Crystal	Case	Functional	Remark	Mean energy of reaction for building up this coverage from zero [eV]
rearranged bare (0001) surface of β-Si3N4 after bromine replaces 0.7 nitrogen atoms per square nanometer in a ratio of 3 Br to one N	reaction N(surface) + 3 HBr(g) → 3 Br(surface) + NH3(g), 1.50 nm² cell	RPBE//r2SCAN+rVV10	not checked against measurements; a rebuilt layer, which a real surface needn't reach; its edge-sharing tetrahedra may be unusually reactive	-5.05
GaN (10-10) slab with every top Ga bonded to one NH2 and every top N to one H, after swapping 1.0 NH2/nm² for Cl	reaction NH2(surface) + HCl(g) → Cl(surface) + NH3(g), 0.99 nm² cell	r2SCAN+rVV10	not checked against measurements	-1.15
H-passivated 4H-SiC(000-1), one H per surface C, after H→I exchange of 1.0 atoms per nm²	reaction H(surface) + 1/2 I2(g) → I(surface) + 1/2 H2(g), 0.98 nm² cell	RPBE//r2SCAN+rVV10	r2SCAN+rVV10 missed its lab check on metals; on the hexagonally stacked one of this polytype's two terraces	0.64